DFT results

a-Si3N4 with an areal density of 4.3 per nm² for NH2 and 4.3 per nm² for NH, dicarbonyl(methylcyclopentadienyl)(nitrosyl)molybdenum adsorbed, surface cell area 1.16 nm² by r2SCAN+rVV10 (remark: one patch of a glass that a learned potential made; the slab has a lower form) => supercell dipole moment change due to adsorption, positive when the positive end points to the vacuum -0.31 e Å, ΔE_ZPE of adsorption 0.02 eV, molar entropy of adsorption (harmonic) at 250 °C and 1 bar -194 J/(mol K)
bare Ru(0001) surface, NH3 adsorbed on a full inhibitor layer of aniline (bound by aniline → C6H6N* + ½ H2; 1.9 per nm²), surface cell area 1.57 nm² by r2SCAN+rVV10 => supercell dipole moment change due to adsorption, positive when the positive end points to the vacuum 0.21 e Å, ΔWF upon adsorption -0.24 eV, ΔE_ZPE of adsorption 0.13 eV, molar entropy of adsorption (harmonic) at 250 °C and 1 bar -162 J/(mol K)
2×1 reconstruction of the Si0.5Ge0.5 (100) surface terminated with one hydrogen per dimerized atom, (dimethylamino)trimethylsilane adsorbed, surface cell area 1.22 nm² by r2SCAN+rVV10 (remark: one random arrangement of the alloy) => supercell dipole moment change due to adsorption, positive when the positive end points to the vacuum 0.16 e Å, ΔE_ZPE of adsorption 0.01 eV, molar entropy of adsorption (harmonic) at 250 °C and 1 bar -168 J/(mol K)
bare Mo(110) surface, Mo(CO)6 adsorbed, surface cell area 1.12 nm² by r2SCAN+rVV10 (remark: the adsorbed molecule has a nearly broken bond) => supercell dipole moment change due to adsorption, positive when the positive end points to the vacuum -0.23 e Å, ΔWF upon adsorption 0.32 eV, ΔE_ZPE of adsorption -0.10 eV, molar entropy of adsorption (harmonic) at 250 °C and 1 bar -230 J/(mol K)
dehydrated surface of amorphous SiO2 bearing strained, exposed Si centers and 1.4 free OH groups per square nanometer, SiH3Cl adsorbed, surface cell area 1.45 nm² by r2SCAN+rVV10 (remark: one patch of a glass that a learned potential made; the slab has a lower form) => supercell dipole moment change due to adsorption, positive when the positive end points to the vacuum 0.01 e Å, ΔE_ZPE of adsorption 0.04 eV, molar entropy of adsorption (harmonic) at 250 °C and 1 bar -143 J/(mol K)
amorphous Al2O3 surface bearing 7.2 OH groups per nm², butylsilane adsorbed, surface cell area 1.11 nm² by r2SCAN+rVV10 (remark: includes a surface proton's move; one patch of a glass that a learned potential made; the slab has a lower form) => supercell dipole moment change due to adsorption, positive when the positive end points to the vacuum 0.07 e Å, ΔE_ZPE of adsorption 0.05 eV, molar entropy of adsorption (harmonic) at 250 °C and 1 bar -181 J/(mol K)
bare W(110) surface, bis(2,4-dimethylpentadienyl)ruthenium adsorbed, surface cell area 1.13 nm² by r2SCAN+rVV10 (remark: crowded by its periodic images; the adsorbed molecule has a nearly broken bond) => supercell dipole moment change due to adsorption, positive when the positive end points to the vacuum 1.11 e Å, ΔWF upon adsorption -1.79 eV, ΔE_ZPE of adsorption -0.41 eV, molar entropy of adsorption (harmonic) at 250 °C and 1 bar -214 J/(mol K)
bare TiN(100), bis(ethylcyclopentadienyl)ruthenium adsorbed, 1.16 nm² cell by r2SCAN+rVV10 (remark: its electronic state is in doubt) => supercell dipole moment change due to adsorption, positive when the positive end points to the vacuum 0.23 e Å, ΔWF upon adsorption -0.38 eV, ΔE_ZPE of adsorption 0.00 eV, molar entropy of adsorption (harmonic) at 250 °C and 1 bar -191 J/(mol K)
bare Cu(111), (dimethylamino)dimethyl(3,3,3-trifluoropropyl)silane adsorbed, 0.88 nm² cell by r2SCAN+rVV10 (remark: crowded by its periodic images) => supercell dipole moment change due to adsorption, positive when the positive end points to the vacuum 0.56 e Å, ΔWF upon adsorption -1.13 eV, ΔE_ZPE of adsorption 0.00 eV, molar entropy of adsorption (harmonic) at 250 °C and 1 bar -216 J/(mol K)
aminated monoclinic HfO2(001) surface with 3.8 NH2 and 3.8 OH groups per nm² (all in bridging sites), butanethiol adsorbed, surface cell area 1.06 nm² by r2SCAN+rVV10 (remark: the slab has a lower form) => supercell dipole moment change due to adsorption, positive when the positive end points to the vacuum 0.32 e Å, ΔE_ZPE of adsorption 0.05 eV, molar entropy of adsorption (harmonic) at 250 °C and 1 bar -183 J/(mol K)
amorphous Si2N2O surface model with NH2, OH and NH groups at respective areal densities of 1.7, 3.4 and 3.4 nm⁻², (dimethylamino)trimethylsilane adsorbed, surface cell area 1.18 nm² by r2SCAN+rVV10 (remark: one patch of a glass that a learned potential made; the slab has a lower form) => supercell dipole moment change due to adsorption, positive when the positive end points to the vacuum 0.33 e Å, ΔE_ZPE of adsorption 0.05 eV, molar entropy of adsorption (harmonic) at 250 °C and 1 bar -191 J/(mol K)
bare NiSi(010), in the setting Pnma, whose b is the shortest axis, butanethiol adsorbed, 1.13 nm² cell by r2SCAN+rVV10 (remark: the slab has a lower form) => supercell dipole moment change due to adsorption, positive when the positive end points to the vacuum 0.53 e Å, ΔWF upon adsorption -0.85 eV, ΔE_ZPE of adsorption 0.02 eV, molar entropy of adsorption (harmonic) at 250 °C and 1 bar -180 J/(mol K)
AlN(0001) with 75% of the surface Al atoms bearing NH2 and 25% bearing NH3, (benzene)(1,3-cyclohexadiene)ruthenium adsorbed, surface cell area 1.00 nm² by r2SCAN+rVV10 (remark: the polar slab has an unscreened field) => supercell dipole moment change due to adsorption, positive when the positive end points to the vacuum -0.09 e Å, ΔE_ZPE of adsorption 0.01 eV, molar entropy of adsorption (harmonic) at 250 °C and 1 bar -178 J/(mol K)
amorphous WO3 with 4.1 OH per nm² (a model of tungsten's native oxide), carrying the product of O-H* + MoO2Cl2 → O-MoO2Cl* + HCl, H2 adsorbed, surface cell area 1.46 nm² by r2SCAN+rVV10 (remark: one patch of a glass that a learned potential made; the precursor's own reaction is doubtful) => supercell dipole moment change due to adsorption, positive when the positive end points to the vacuum 0.01 e Å, ΔE_ZPE of adsorption 0.03 eV, molar entropy of adsorption (harmonic) at 250 °C and 1 bar -54 J/(mol K)